Simulation summary

Rb2SnBrI3 (space group Immm) | PBEsol | E_form -1.29 eV per atom
zinc titanium lead oxide (Zn2TiPbO6) (space group R3, No. 146) | PBEsol | E_form -1.75 eV per atom
intermetallic ZrTi3Au4 (space group P4mm, No. 99) | TM (remark: doubtful: it includes the strain energy of another functional's geometry) | E_form -0.42 eV per atom
strontium ruthenium cadmium hydride (SrRuCdH6) (space group Cm, No. 8) | PBEsol (remark: doubtful: it relaxed to a cell whose proportions differ from the given one's by over 8%) | E_form -0.34 eV per atom
fluorite-type SnO2 (space group Fm-3m) | HSE06 | E_form -1.38 eV per atom; vs measured: SnO2 (rutile, P42/mnm): formation enthalpy -138.8 kcal/mol
In2AsBi (space group I-42d, No. 122) | r2SCAN | E_form -0.22 eV per atom
Ga3AlSb2PN (space group Pm, No. 6) | r²SCAN+SOC | E_form -0.26 eV per atom
MgZn2SSe2 (space group I-4m2, No. 119) | MS2 (remark: doubtful: it includes the strain energy of another functional's geometry) | E_form -0.92 eV per atom
Ga4Al3P3Sb4 (space group R3m, No. 160) | LDA | E_form -0.23 eV per atom
Ti3VC2P2 (space group P3m1, No. 156) | LDA (remark: doubtful: it includes the strain energy of another functional's geometry) | E_form -1.05 eV per atom
tantalum niobium nitride (TaNb2N3) (space group P31m, No. 157) | HSE06 | E_form -0.80 eV per atom
intermetallic IrCuAl4 (space group R-3m, No. 166) | r2SCAN | E_form -0.50 eV per atom